Calculated properties

formula	system	method	remark	C1̄3 Fermi contact hyperfine constant A_iso of the most spin-polarized atom, charge state -1 [MHz]
a Si vacancy near the interface of SiO2 on the polar faces of 4H-SiC (model 3)	0.6 Å into the 4H-SiC from interface 1, the Si face, (0001), of 4H-SiC against SiO2, at a site bonded to 3 C + 1 O	hybrid DFT (HSE06)	one site in one model; this method missed its lab check	127.5